Simulation summary

Ta4SiC2 (Cmcm, #63) was studied in r2SCAN meta-GGA, where its resistivity times mean free path along worst axis equals 25.4 ×10⁻¹⁶ Ω m².
Within r2SCAN meta-GGA, Mn2Co2IrPtGa2 (P-4m2, #115) is found to have a states at the Fermi level of 0.33 per eV per atom.